formula & symmetry & system & theory & remark & result \\
\hline
α-cristobalite SiO₂(101) with 4.9 Q³ silanols/nm² & - & C atom (in C6H18N3Zr; bonded to 3 H and N; one of 6 alike) of the adsorbed product of the step O-H* + Zr(NMe2)4 → O-Zr(NMe2)3* + HNMe2, adsorption density 0.61 nm⁻² & r²SCAN on r²SCAN+rVV10 geometries & the product may have lower forms & Bader effective charge of carbon in the ground state 0.37 e; Bader charge of C with the core hole (hole charge included) -0.77 e; increase in the adsorbate's Bader electron population with the core hole (an overestimate of the charge transfer) 0.09; max–min spread in initial-state C 1s chemical shifts among like atoms 0.34 eV \\
ruthenium (0001) bearing a complete H adlayer in the fcc positions & - & C atom (bonded to 2 H and 2 C; one of 2 alike) of intact adsorbed BuNH2, adsorption density 0.99 nm⁻² & r²SCAN on r²SCAN+rVV10 geometries & - & Bader effective charge of carbon in the ground state 0.03 e \\
Mo(110) (clean surface) & - & C atom (bonded to 2 H and 2 C; one of 2 alike) of intact adsorbed (benzene)(1,3-cyclohexadiene)ruthenium, adsorption density 0.89 nm⁻² & r²SCAN on r²SCAN+rVV10 geometries & partly dissociated, with a bond stretched by over 18%; the hole is probably overscreened in this small cell; a charge-transfer final state, so the main line may lie higher & Bader charge of C with the core hole (hole charge included) -1.04 e; increase in the adsorbate's Bader electron population with the core hole (an overestimate of the charge transfer) 0.75 \\
clean α-Al₂O₃(0001) slab & - & C atom (bonded to 3 H and C; one of 4 alike) of intact adsorbed SiH2(NEt2)2, adsorption density 0.73 nm⁻² & r²SCAN on r²SCAN+rVV10 geometries & partly dissociated, with a bond stretched by over 18% & Bader effective charge of carbon in the ground state -0.02 e; Bader charge of C with the core hole (hole charge included) -1.09 e; increase in the adsorbate's Bader electron population with the core hole (an overestimate of the charge transfer) 0.09; max–min spread in initial-state C 1s chemical shifts among like atoms 0.27 eV \\
Al(111) (clean surface) & - & C atom (bonded to 3 H and C) of intact adsorbed EtSH, adsorption density 0.91 nm⁻² & r²SCAN on r²SCAN+rVV10 geometries & - & Bader effective charge of carbon in the ground state 0.04 e \\
monoclinic HfO2 & P21/c & interstitial C, charge +2, atom: C with 2 O at 1.32 to 1.34 Å and 2 Hf at 2.35 to 2.62 Å, part of the defect & DFT-r2SCAN & - & ground-state partial charge on carbon from Bader analysis 1.16 e \\